| crystal | symmetry | functional | mean relative phonon linewidth at 300 K (BTE, PBEsol) [%] | smallest principal value of the PBEsol lattice thermal conductivity tensor at 300 K [W/(m K)] | ratio of highest to lowest directional phonon thermal conductivity at 300 K calculated with PBEsol | phonon thermal conductivity κ$_{ph}$ in the best heat-conducting direction at 300 K (Boltzmann transport, PBEsol functional) [W/(m K)] | PBEsol BTE phonon MFP at 50% thermal conductivity accumulation at 300 K [nm] | κ$_{l}$,avg (300 K, isotopically pure, BTE, PBEsol) [W/(m K)] |
|---|---|---|---|---|---|---|---|---|
| S$_{3}$Sr | P$\bar{4}$2$_{1}$m | PBEsol | 4.8 | 1.75 | 1.1 | 1.88 | 21.1 | 1.80 |